DFT results

- amorphous Ta2O5 with 4.7 OH per nm², surface O atom (bonded to 2 Ta, and to Hf of the adsorbate; 2.9 Å below the adsorbate-free surface's top heavy atom) beside intact adsorbed HfCl4, coverage 0.79 per nm²: r²SCAN+rVV10 (remark: one small patch, and a learned potential made the glass; the surface is metastable, as it has a lower form) length of the shortest oxygen–tantalum bond 1.95 Å, O-Ta bond length (max) 2.12 Å, surface–adsorbate O–Hf bond length 2.18 Å